[rigid-ion Morse (force field)] rutile SnO2 (P42/mnm), +1.5% biaxial strain in the (001) plane, other dimensions held: lowest optical phonon at the zone centre (negative if imaginary) = 167.5 cm⁻¹